Computed values

amorphous In-Ga oxide (In:Ga = 2:1), O atom (bonded to 3 In and 1 Ga at 1.89 to 2.48 Å), defect-free, quenched sample 6 by LAK on r²SCAN geometries (remark: such values missed their lab check; a learned potential made the glass) -> ¹⁷O quadrupolar coupling constant C_Q -3.20 MHz
gaseous Si(OMe)3(Me-amd), name: (N,N'-dimethylacetamidinato)trimethoxysilane by G0W0@ωB97X-D3(BJ)//ωB97X-D3(BJ) -> ionisation energy of occupied level 1, counted from the highest, degenerate levels grouped 8.4 eV, ionisation energy of occupied level 2, counted from the highest, degenerate levels grouped 9.3 eV, ionisation energy of occupied level 3, counted from the highest, degenerate levels grouped 10.4 eV, ionisation energy of occupied level 4, counted from the highest, degenerate levels grouped 10.6 eV, ionisation energy of occupied level 5, counted from the highest, degenerate levels grouped 10.9 eV, ionisation energy of occupied level 6, counted from the highest, degenerate levels grouped 11.3 eV
extra H atom at an interstitial site near the amorphous Al2O3/amorphous Si3N4 interface, depth of 2.4 Å in amorphous Si3N4 from interface 2, 1 N neighbor(s) in charge state +1, 1 Si neighbor(s) in charge state -1 by HISS (remark: one site in one model; a metastable level in HSE06; not converged with the cell's size; the same calculation in HSE06 missed its lab check) -> thermodynamic transition level ε(0/-1) relative to the valence band maximum of amorphous Si3N4 1.03 eV
(10-10) surface of LaCl3, ligand transfer Cl* + Sn(acac)2 → acac* + SnCl(acac), which hands acac to a top La atom (originally bonded to 8 Cl), surface area of 1.96 nm² per cell by r²SCAN+rVV10 (remark: not checked against measurements) -> E_ads before reaction (negative = bound) -1.18 eV, ΔEr from isolated reactants to desorbed products -0.72 eV, reaction energy with products still adsorbed, relative to the separated reactants -1.55 eV, energy to desorb the gaseous product 0.84 eV
reaction Ru(cymene)(chd)* → Ru(cyclo[C(CH(CH2)(CH3))CHCHC(CH3)CHCH])(chd)* + H* on Ru(10-15) precovered with 5.9 O per nm², 1.69 nm² cell, chd: 1,3-cyclohexadiene, cymene: p-cymene by r²SCAN+rVV10//rev-vdW-DF2 (remark: the same calculation in rev-vdW-DF2 missed its lab check on clean surfaces' barriers; the layer rearranges into a higher form than its reference, and a lower one may exist; an adsorbate's ring lies on the surface, and has nearly left its metal; an adsorbed state may be short-lived; it may split as it lands; the search may have missed a lower arrangement of the layer) -> activation energy from the adsorbed reactant 0.57 eV
amorphous InGaZnO_x (In/Ga/Zn molar ratio 3/1/2), O atom (of a hydroxyl; neighbours Zn at 2.00 Å (which has 4 O), In at 2.21 Å (5 O), In at 2.27 Å (6 O); H at 0.971 Å; 0.97 Å from the defect) at interstitial H (charge +1; as a hydroxyl; nearest metals Zn at 2.2 Å, Ga at 2.5 Å, In at 2.6 Å, In at 2.9 Å and In at 2.9 Å), spectrum broadened by 1 eV, photon energies calibrated using the experimental ZnO peak by r²SCAN with a full core hole (remark: such values missed their lab check; a learned potential made the glass) -> O K-edge XANES onset energy at σ = 0.25 Mb 533.65 eV, E_centroid (O K-edge XAS, 528–548 eV) 539.38 eV, position of the 1st of 3 absorption peaks at the O K edge 536.2 eV, energy of the 2nd of 3 peaks in the O K-edge XANES 537.7 eV, position of the 3rd of 3 oxygen K-edge X-ray absorption peaks 540.2 eV
the reaction Ti(N(CH3)2)3(Cp)* + H* → Ti(N(CH3)2)2(Cp)* + HN(CH3)2* on N/Ti-terminated TiN(100) by optB88-vdW//rev-vdW-DF2 (remark: this method puts whole depositions too far uphill) -> ΔEr (each adsorbed species calculated separately) -1.92 eV
reaction ZrF* + H* → Zr* + HF* on Al-terminated D023-ZrAl3(110) by rev-vdW-DF2 (remark: this method missed its lab check; the saddle is only one stage's, and another may be higher; DFT didn't follow the whole path) -> reaction barrier referenced to the separately adsorbed reactants 2.60 eV
the aqueous conversion of [WO(C2H3O2)(OH)2(H2O)2] (distorted octahedral, doublet, ligand bound by 1 carboxyl O) to [WO(C2H4O2)(OH)3] (trigonal bipyramidal, doublet, ligand bound by 1 carboxyl O, protonated at carboxyl O), balanced by liquid water; ligand, in any protonation state: acetate by PBE0-D3(BJ)/SMD//B3LYP-D4 with no outer waters (remark: not checked against measurements) -> standard Gibbs energy change (ΔG°, 25 °C) 4.9 kJ mol⁻¹
gaseous Co(CO)(NO)(N2), name: carbonyl(dinitrogen)(nitrosyl)cobalt by G0W0@ωB97X-D3(BJ)//ωB97X-D3(BJ) (remark: not checked against measurements; spin-contaminated) -> ionisation energy of occupied level 1, counted from the highest, degenerate levels grouped 7.8 eV, ionisation energy of occupied level 2, counted from the highest, degenerate levels grouped 8.0 eV, ionisation energy of occupied level 3, counted from the highest, degenerate levels grouped 8.2 eV, ionisation energy of occupied level 4, counted from the highest, degenerate levels grouped 8.4 eV, ionisation energy of occupied level 5, counted from the highest, degenerate levels grouped 9.0 eV, ionisation energy of occupied level 6, counted from the highest, degenerate levels grouped 9.3 eV
HfC (hafnium carbide) in #225, Sn solute, Δμi ≤ 0 and vacancy E_f ≥ 0 as the only bounds on the rich limits, no limits from other compounds by optB86b-vdW on r²SCAN geometries (remark: the same calculation in r2SCAN missed its lab check; this route is in doubt) -> equilibrium activation energy Q for diffusion via Hf vacancies in the Hf-rich limit, measured from its lowest-energy site 12.42 eV, equilibrium Ea for Hf-vacancy-assisted diffusion from the ground-state site, C-rich 10.83 eV
InGaZnO4 in P2/m, N on O's site next to a vacancy of Zn, with its cations ordered, on the O site with 2 Ga + 2 Zn neighbours at a mean 2.03 Å, net spin 0 μB at charge -1 and 1 μB at charge -2, in a metastable form at charge -1 by HSE06 (remark: one charge is never the lowest (negative U); a lower electronic state was found; such barriers missed their lab check, and real ones can be far lower) -> electron capture barrier Eb (classical, CCD, initial charge state q = -1) 0.53 eV, non-radiative electron-capture barrier by Marcus theory, starting from charge state -1 0.75 eV, classical hole-capture energy barrier from the crossing of the configuration-coordinate curves, initial charge -2 0.00 eV, Marcus barrier height for hole trapping at the defect with charge -2 0.00 eV
amorphous InGaZnO_x (In/Ga/Zn molar ratio 5/1/3), Zn atom (bonded to 5 O; 3.93 Å from the defect) at an O vacancy holding one H (charge -1; as H on metal; the missing O was bonded to 3 In and 1 Zn; nearest metals In at 2.0 Å, In at 2.0 Å, Zn at 2.3 Å, In at 2.5 Å and In at 3.7 Å) by HSE06 on r²SCAN geometries (remark: such values missed their lab check; a learned potential made the glass; it may ionize in a larger cell; metals trap two of the electrons, and in HSE06 such forms are almost never as stable as charge +1) -> electric quadrupole interaction constant C_Q(⁶⁷Zn) 16.9 MHz
surface reaction BH3* → BH2* + H* over Rh(111) in the presence of 1.9 adsorbed acac groups per nm², 1.57 nm² cell, acac: acetylacetonate by harmonic transition-state theory on optB88-vdW//rev-vdW-DF2 (remark: the same calculation in rev-vdW-DF2 missed its lab check on clean surfaces' barriers) -> log10 kf(200 °C) in s⁻¹ 12.7, log10 kf(300 °C) in s⁻¹ 12.9, log10 kf(400 °C) in s⁻¹ 13.0, common logarithm of the rate constant of the back reaction in s⁻¹ per site, at 300 °C and unit coverages 11.7
a free-standing (001) film of 6 cation layers cut from α-PbO2-type (Pbcn) TiO2, indexed on a 4.5 × 5.5 × 4.9 Å cell, 2×1 cell, with 2 HF taken up on each face per 50 Å² cell by r²SCAN on r²SCAN+rVV10 geometries (remark: not checked against measurements) -> E_surf (mean of both faces, relative to the crystal and free HF at 0 K) 0.1 J m-2, binding energy per adsorbed HF relative to the pristine film (negative for favorable binding) -1.865 eV
bare Co(0001), C atom (bonded to O, and to 3 Co of the surface) of intact adsorbed CO, coverage 1.19 per nm² by PBEsol ΔSCF on r²SCAN+rVV10 geometries (remark: not checked against measurements) -> ΔBE(C 1s) vs. C bonded to O in CO(g) (adsorbate-free surface work function Φ added) -5.97 eV
Si(100)-(2×1), with one F on each dimer atom, etch step (*Si)2(*SiF)SiF → the surface without it + SiF2(g) (SiF2 leaving, with its neighbour's F; biaxially strained by -2%), 1.14 nm² cell by rev-vdW-DF2//r²SCAN+rVV10 (remark: r2SCAN+rVV10 missed its lab check on desorption; for the first to leave a perfect terrace) -> ΔE_rxn (to separated products) 3.74 eV
amorphous MgSiO3, one Kr atom, at one cell's lowest site, centred 2.23 Å from the nearest atom of the undisturbed glass, closest contact Kr to O 2.92 Å, at rest by r²SCAN+rVV10 (remark: a learned potential made the glass; bonds of the glass change) -> net charge on the Kr atom by Bader partitioning -0.02 e, maximum atomic displacement of the glass 0.69 Å, strain energy stored in the glass 0.31 eV
rhombohedral barium titanate, Zr-on-Ti substitution, chemical potentials referenced to the elemental phases by r²SCAN with HSE06 band edges (remark: not checked against measurements) -> formation energy with the Fermi level at midgap -0.83 eV, lowest-formation-energy charge state at midgap 0.00 e
Al1 Sc1 in #221, Mg diffusion via vacancies, on the Sc sublattice, in a pair with one Sc vacancy by r²SCAN (remark: not checked against measurements) -> vacancy–solute binding energy, positive for attraction 0.06 eV
P-for-Cu substitution at the metastable form of the commensurate interface of Al-terminated θ-phase CuAl2(001) with Ta-terminated WC-structured TaN(0001), solute replacing the most open Cu atom, one per 1.08 nm², 3:15 surface-cell coincidence, 15° rotation, strain on TaN 0.1% and -3.7% by r²SCAN (remark: not checked against measurements; an idealized interface, with no sites tried inside the TaN; the clean interface may be only metastable) -> E_seg vs. substitutional solute in bulk CuAl2 (E_seg < 0: segregation favored) -1.71 eV
monoclinic ZrO2 in P21/c, Nb on Zr's site next to Y on Zr's site, charge +1, spin 1/2, about C1 symmetry, nucleus: Zr with 7 O at 2.07 to 2.19 Å, 2.19 Å from the atom with the most spin by PBEsol on HSE06 geometries (remark: the isotropic part lacks core polarization) -> ⁹¹Zr anisotropic hyperfine coupling constant b (A∥ = a + 2b) 0.25 MHz
a-In-Ga-O (cation ratio In:Ga = 1:5), O atom (bonded to 3 Ga; 2.93 Å from the defect) at interstitial H (charge -1; as H on metal; nearest metals Ga at 1.5 Å, In at 2.5 Å, Ga at 2.8 Å, Ga at 2.9 Å and Ga at 3.2 Å) by r²SCAN (remark: such values missed their lab check; a learned potential made the glass; usually not the lowest form at this charge) -> ¹⁷O quadrupolar coupling constant C_Q 4.16 MHz, electric field gradient asymmetry parameter 0.72
a-In-Zn-O (cation ratio In:Zn = 1:3), Zn atom (neighbours O at 1.80, 1.86 and 2.05 Å; nearest metal Zn at 3.01 Å; 2.32 Å from the defect) at an O vacancy (charge +2; the missing O was bonded to 1 In and 3 Zn; nearest metals Zn at 2.3 Å, Zn at 2.3 Å, Zn at 2.5 Å, In at 2.5 Å and Zn at 3.1 Å) by LAK on r²SCAN geometries (remark: such values missed their lab check; a learned potential made the glass; includes a lasting rearrangement of the glass; the sign means little, as η is near 1) -> electric quadrupole interaction constant C_Q(⁶⁷Zn) 50.3 MHz, electric field gradient asymmetry parameter 0.91
reaction MoCp2Cl2* + Al* → MoCp2Cl* + AlCl* on Mo(110) precovered with 14.3 Al per nm², in-plane cell area 1.75 nm² by rev-vdW-DF2 (remark: this method missed its lab check on clean surfaces' barriers; the barrier may be too high, as the path starts above the reactants' lowest state; a lower path, on which other bonds change too, may exist; it binds differently on the clean surface; the clean surface's cell may differ in width) -> transition-state destabilisation relative to the clean surface, both energies referenced to the gas (positive = less stable) 2.90 eV
amorphous In-Ga oxide (In:Ga = 1:1), O atom (bonded to 1 In and 2 Ga; 3.07 Å from the defect) at an O vacancy holding one H (charge +1; as H on metal; the missing O was bonded to 2 In and 2 Ga; nearest metals Ga at 2.1 Å, In at 2.2 Å, Ga at 2.4 Å, In at 2.9 Å and In at 3.4 Å) by LAK on r²SCAN geometries (remark: such values missed their lab check; a learned potential made the glass; the structure isn't a minimum in HSE06) -> ¹⁷O quadrupolar coupling constant C_Q 4.79 MHz
m-hafnium oxide, Li–N defect pair (Li(i)–N(O)), charge +1, spin 1/2, on the O site with 3 Hf at a mean 2.08 Å, about C1 symmetry, nucleus: Hf with 6 O at 2.03 to 2.25 Å and 1 N at 2.22 Å, 2.22 Å from the atom with the most spin by DD-PBE0 on HSE06 geometries (remark: this charge is never the stable one; the isotropic part lacks core polarization) -> Hf-177 isotropic HFCC -10.7 MHz, axial part (A∥ − A_iso)/2 of the ¹⁷⁷Hf hyperfine tensor 0.75 MHz
the reaction SiH3Cl* → SiH2Cl* + H* on Si-terminated NbSi2(10-12) precovered with 5.2 I per nm², 1.53 nm² cell by RPBE//rev-vdW-DF2 (remark: the saddle has no imaginary mode on a rigid slab; the layer rearranges into a higher form than its reference, and a lower one may exist; getting through the layer probably has a higher barrier; the reactant is unbound in this method, so this means little) -> activation energy from the adsorbed reactant 0.26 eV
zinc-blende SiGe in F-43m, P on Si's site next to a vacancy of Si, an ordered alloy, net spin 2 μB at charge -1 and 1 μB at charge -2 by DD-r²SCAN (remark: the same atoms are lower as another defect; the spin is unsure; such values missed their lab check) -> Franck–Condon shift dFC in charge state -1, from the geometry of charge state -2 0.18 eV, Huang-Rhys parameter for charge state -1, from the relaxed geometry of charge state -2 15, effective phonon energy at charge -1, -1/-2 configuration coordinate 12 meV, Franck–Condon shift dFC in charge state -2, from the geometry of charge state -1 0.16 eV, Huang-Rhys parameter for charge state -2, from the relaxed geometry of charge state -1 14, effective phonon energy at charge -2, -1/-2 configuration coordinate 12 meV
BP (F-43m) with 3.12% of the B atoms replaced by Cd (1.3×10²¹ cm⁻³), periodic neutral impurities, r2SCAN lattice of the undoped host, spin-orbit coupling neglected by HSE06 on r²SCAN geometries (remark: not checked against measurements; its carriers are neither clearly free nor bound; the valence band edge is ill-defined) -> computed ⟨E⟩ − Ev of the impurity band in the bandgap 0.26 eV, computed lowest energy of the dopant-induced band in the gap, referenced to the top of the valence band -0.02 eV, computed upper edge of the in-gap impurity band relative to the VBM 0.53 eV, electron filling of the in-gap dopant band 75 %, degree of localisation on Cd of the impurity band in the gap 14 %, projection of the in-gap impurity band onto the atoms adjacent to Cd 30 %
α-cristobalite SiO2(101) with 4.9 NH2 per nm², etch step (*O)2SiF2 + HF(g) + NH3(g) → (*O)SiF3 + *OH + NH3(g) (HF breaking the Si-O back bond, with NH3 as the proton's relay; once the site has reacted with 1 HF), 1.63 nm² cell by RPBE//r²SCAN+rVV10 (remark: not checked against measurements; the surface is metastable, as it has a lower form) -> E_coads (both molecules before reaction, negative when bound) -0.48 eV, ΔE on going from isolated reactants to isolated products at the preferred site among those tested -0.27 eV
bond scission in Mo(NH3)(PF3)4* to give Mo(PF3)4* and NH3* on a β-Mo2N(001) slab terminated by Mo and N atoms by harmonic transition-state theory on rev-vdW-DF2 (remark: this method missed its lab check on barriers; the program warned about an electronic state; further bonds break past the saddle) -> common logarithm of the rate constant of the back reaction in s⁻¹ per site, at 300 °C and unit coverages -5.7